formula & space group & case & theory & density of states at the Fermi level [states/(eV atom)] \\
\hline
hexagonal WC & #187 & self-supporting film (orientation (0001), thickness 2.98 nm), 21 atomic layers, both faces W-terminated & PBEsol + non-self-consistent spin-orbit coupling on rescaled r²SCAN geometries & 0.181 \\
W & Im-3m & free-standing 1.75 nm thick (100) film, 11 atomic layers & RPBE on rescaled r²SCAN geometries & 0.711 \\